DFT results

Task: estimate the r2SCAN result for an O vacancy near the interface between amorphous Al$_2$O$_3$ and bixbyite In$_2$O$_3$(001), Al$_2$O$_3$ on top (0.1 Å deep in the a-Al$_2$O$_3$ layer measured from interface 1, bonded to 2 Al and 2 In) (remark: one site in one model; one charge is only metastable; includes a wider rearrangement of the stack; not converged with the cell's size; the same calculation in HSE06 missed its lab check).
Answer: transition level above valence band of bixbyite In2O3 (+1/0) 1.85 eV

Task: estimate the ωB97X-D3(BJ) result for the TaF$_5$ + CH$_3$OH → Ta(CH$_3$O)F$_4$ + HF TS (protolysis, gas phase) (S = 0 pathway).
Answer: Ta-F distance (breaking bond) 2.23 Å, Ta-F Mayer bond order (breaking bond) 0.39, H-O distance (breaking bond) 1.38 Å, H-O Mayer bond order (breaking bond) 0.28, Ta-O distance (forming bond) 2.00 Å and Ta-O Mayer bond order (forming bond) 0.81

Task: estimate the ωB97M(2)//PBE0-D3(BJ) result for the gas-phase reaction Ge(OEt)4 + H2O → Ge(OH)(OEt)3 + EtOH (remark: not checked against measurements).
Answer: reaction enthalpy at 298 K 5.8 kJ/mol

Task: estimate the optB88-vdW//rev-vdW-DF2 result for *CH$_2$CH → *CH$_2$C + *H on Al$_3$Ti(110) (Al-terminated) (remark: not checked against measurements).
Answer: reaction energy (each species adsorbed separately) -0.02 eV

Q: What does rev-vdW-DF2 give for 1,3-cyclohexadiene adsorbed on Ru(0001) (chd: 1,3-cyclohexadiene)?
A: The zero-point energy change on adsorption is -0.04 eV, the net Bader charge on the adsorbate is -0.30 e, the work function change on adsorption (one adsorbate per 1.02 nm²) is -1.09 eV and the highest harmonic wavenumber of the adsorbate is 3047 cm-1.

Task: estimate the HISS result for N on O's site in amorphous In-Ga-Zn oxide (In:Ga:Zn = 1:2:1) (at an O site originally bonded to Zn at 1.99 Å, In at 2.16 Å, Ga at 2.18 Å, In at 2.23 Å, Fermi level at the conduction band minimum, against ½N2 and ½O2) (remark: a learned potential made the glass; not checked against measurements, and a related check on crystals missed; one site in one model).
Answer: formation energy (charge +1) 7.40 eV and formation energy (charge -1) 3.78 eV

Q: What does harmonic transition-state theory on rev-vdW-DF2 give for the reaction HBr* → Br* + H* on Mo(110) precovered with 6.2 Br per nm² (1.12 nm² cell) (remark: this method missed its lab check on clean surfaces' barriers; any barrier to entering the layer is left out; the saddle is mainly another motion than the bond's breaking)?
A: The log10 of the reaction probability per collision from the gas (300 °C, if the layer doesn't block it) is 0.0.

Task: estimate the optB88-vdW//r2SCAN+rVV10 result for the reaction Ru(tmm)(CO)3 → Ru(tmm)(CO)2* + CO* (Ru(tmm)(CO)3 = tricarbonyl(trimethylenemethane)ruthenium) at a full inhibitor layer of aniline (bound by aniline → C6H6N* + ½ H2; 4.5 per nm²) on bare TiN(100) (1.78 nm² cell) (remark: not checked against measurements; from a constrained structure, not a true saddle; its electronic state is in doubt; the inhibitors move aside, over an unknown barrier).
Answer: transition-state energy (relative to the separated reactants) 4.18 eV, activation barrier (from the adsorbed state) 4.71 eV and shift of the transition-state energy by the inhibitor (inhibited less uninhibited surface, each at its best site) 4.75 eV

Q: What does r2SCAN+rVV10 give for a neutral Mg atom on Ga's site in clean GaN(10-10), strained by +3.0% in its plane (1.40 nm² cell) (remark: a carrier lies partly on the slab's underside; its electronic state is in doubt)?
A: The mean length of the Mg atom's bonds to the host (in the sixth atomic layer) is 2.07 Å.

Task: estimate the r2SCAN+rVV10 result for an O atom (in Cl3HOTa; bonded to H and Ta) of the adsorbed product of the step O-TaCl4* + H2O → O-TaCl3(OH)* + HCl (earlier: TaCl5 binds at O-H and loses Cl as HCl) on amorphous InGaZnO4 with 6.9 OH per nm² (coverage 0.86 per nm²) (remark: one small patch, and a learned potential made the glass; the surface is metastable, as it has a lower form; the product may have lower forms).
Answer: bond length O-H 0.96 Å, bond length O-Ta 1.89 Å and height above the adsorbate-free surface's top heavy atom 2.4 Å

Task: estimate the HSE06-D3(BJ)//r2SCAN+rVV10 result for the reaction MgH2* → Mg vacancy + MgH2(g) at a top Mg atom (originally bonded to 5 Cl) on (10$\bar{1}$4) facet of MgCl$_2$ (1.56 nm² supercell) (remark: not checked against measurements).
Answer: desorption energy of the etch product 2.75 eV

Task: estimate the r2SCAN+rVV10 result for a Pca2_1 HfO$_2$ (001) slab in vacuum (6 cation layers) (bulk polarization along c, 1×2 supercell, OH⁻ on the positive termination and H⁺ on the negative one, each at a coverage of 1 per 52 Å² cell) (remark: not checked against measurements).
Answer: mean cation Bader charge in cation layer 1 (counted from the polarization's positive face) 2.60 e, mean cation Bader charge in cation layer 2 (counted from the polarization's positive face) 2.65 e, mean cation Bader charge in cation layer 3 (counted from the polarization's positive face) 2.65 e, mean cation Bader charge in cation layer 4 (counted from the polarization's positive face) 2.66 e, mean cation Bader charge in cation layer 5 (counted from the polarization's positive face) 2.66 e and mean cation Bader charge in cation layer 6 (counted from the polarization's positive face) 2.58 e

Q: What does PBE0-D3(BJ)//ωB97X-D3(BJ) give for gaseous W(NO)⁻ (triplet, anion of: nitrosyltungsten) (remark: the singlet is spin-contaminated, so the true gap is probably about twice this; a ground state's spin is unsure)?
A: The electronic energy of the singlet relative to the triplet is 0.42 eV.

Q: What does r2SCAN give for a Zn atom (neighbours O at 1.86, 1.95 and 1.98 Å; H at 1.75 Å; nearest metal Zn at 2.60 Å; 1.75 Å from the defect) at an O vacancy holding one H (charge 0; as H on metal; the missing O was bonded to 2 In and 2 Zn; nearest metals Zn at 1.9 Å, Zn at 2.1 Å, In at 2.1 Å, In at 2.3 Å and In at 3.7 Å) in amorphous In-Ga-Zn oxide (In:Ga:Zn = 5:1:6) (remark: not checked against measurements; a learned potential made the glass; the isotropic part lacks core polarization; this form is never the stable one in HSE06)?
A: The isotropic ⁶⁷Zn hyperfine coupling is 1.9 MHz, the principal ⁶⁷Zn hyperfine value (smallest in size) is -1.9 MHz, the principal ⁶⁷Zn hyperfine value (middle in size) is -6.5 MHz and the principal ⁶⁷Zn hyperfine value (largest in size) is 14.1 MHz.

Task: estimate the PBEsol result for Y–Gd co-doped polar o-phase HfO$_2$ (Pca2_1) with Y on 3.12% and Gd on 3.12% of cation sites, compensated by vacancies on 1.56% of O sites (at zero stress, one Hf$_{30}$YGdO$_{63}$ SQS realization, spatially uniform switching, roles of polar and spacer layers exchanged) (remark: the same calculation in r2SCAN+rVV10 missed its lab check; another path to the same state is lower; real films switch at far lower fields).
Answer: intrinsic coercive field from the path's steepest slope (forward) 16.2 MV/cm and intrinsic coercive field from the path's steepest slope (backward) 13.8 MV/cm

Q: What does r2SCAN give for SnO2 (P42/mnm) with Ta on 6.25% of the Sn sites (1.7×10²¹ cm⁻³) (periodic array of neutral dopants, at the undoped r2SCAN lattice, no spin-orbit coupling) (remark: not checked against measurements)?
A: The Fermi level above the conduction band edge (undoped host with as many electrons in rigid bands) is 1.580 eV and the density of states at the Fermi level (undoped host with as many electrons in rigid bands) is 2.3e+21 per eV per cm³.

Task: estimate the PBE0-D3(BJ)//ωB97X-D3(BJ) result for gaseous Sb(iPr)Cl2 (name: dichloro(isopropyl)antimony) (remark: not checked against measurements).
Answer: vertical ionization energy 9.04 eV, adiabatic ionization energy 8.57 eV, adiabatic electron affinity 1.58 eV and anion vertical detachment energy 3.22 eV

Q: What does optB88-vdW//rev-vdW-DF2 give for *CH$_3$CCH → *CH$_3$CC + *H on NiSi$_2$(111) (Si-terminated) (remark: not checked against measurements)?
A: The reaction energy (each species adsorbed separately) is 0.69 eV.

Task: estimate the r2SCAN+rVV10 result for a bulk KNbO$_3$ crystal with tetragonal P4mm symmetry (lattice relaxed to vanishing stress) (remark: not checked against measurements).
Answer: spontaneous polarization normal to (001) 37.8 μC/cm²

Task: estimate the r2SCAN+rVV10 result for the reaction Hf-O + H2O → Hf-OH + H-O of one molecule with one Hf-O bond in non-crystalline HfAl$_2$O$_5$ (minimum over the sampled bonds of this type) (remark: this method missed its lab check on reaction energies; a learned potential made the glass; the search is unsure in glasses with a metal; the attacked bond doesn't fully break).
Answer: reaction energy (from the free gas and the empty glass, negative if favourable) -1.50 eV

Q: What does HSE06 give for a $\mathrm{v_{Si}}$ center in zinc-blende SiGe (an ordered alloy, charge +1, spin 1/2, about C3v symmetry, nucleus: Ge with 3 Si at 2.40 to 2.42 Å, 3.78 Å from the atom with the most spin, mean of 3 alike) (remark: sensitive to the k-mesh)?
A: The net spin on the atom (in its Voronoi cell) is 0.045 electrons, the net s spin on the atom (in its PAW sphere) is 0.006 electrons, the net p spin on the atom (in its PAW sphere) is 0.017 electrons and the net d spin on the atom (in its PAW sphere) is 0.001 electrons.

Q: What does HSE06+D3(BJ)//r2SCAN+rVV10 give for an isolated W adatom on single-layer WSe$_2$ (adsorption only, no surface reaction) (remark: the same calculation in r2SCAN+rVV10 missed its lab check; rests on an intact structure that is metastable against reacting with the surface)?
A: The binding energy against the free atom (positive if bound) is 1.39 eV.

Q: What does ωB97M-V//r2SCAN+rVV10 give for H$_2$S adsorbed at the hydroxylated (111) facet of bixbyite-structured In$_2$O$_3$ bearing 3.4 bridging OH groups per nm² (molecular adsorption, coverage 0.56 nm⁻²) (remark: not checked against measurements; at best metastable, as a reacted form is lower in r2SCAN+rVV10)?
A: The adsorption energy (negative if bound) is -0.52 eV.

Q: What does r2SCAN+rVV10 give for Mo(C$_6$H$_6$)$_2$ adsorbed on amorphous SiO$_2$ (F: 4.1 nm⁻²) (molecular adsorption, coverage 0.69 nm⁻²) (remark: one small patch, and a learned potential made the glass; the surface is metastable, as it has a lower form)?
A: The deformation energy of the surface is 0.07 eV, the deformation energy of the adsorbate is 0.02 eV, the interaction energy of the deformed adsorbate and surface is -0.73 eV and the nonlocal dispersion term of the adsorption energy is -0.57 eV.